First-principles data

Nb4V2C3 (space group C2/m), W substituting for V, 25% W / GGA-PBE / electronic density of states near the Fermi level (within about 0.4 eV): 0.530 states/eV per atom